According to Boltzmann equation in PET-MAD, on a structure that the potential relaxed and DFT didn't, ordered Mg0.5Zn0.5S in #160 (temperature: 300, grain: 20) has a mean lattice thermal conductivity in grains of 20 nm at 300 K by the Boltzmann equation in a learned potential of 4.79 W/(m K).